Calculated properties

Within GGA-PBE, MoTiC [P3m1] (remark: doubtful: it includes the strain energy of another functional's geometry) is found to have a ΔE_f of -0.49 eV atom⁻¹.

Within PET-OMAD-S (machine-learned potential), Cd3SSe2 [I-4m2] is found to have a ΔE_f of -0.58 eV atom⁻¹.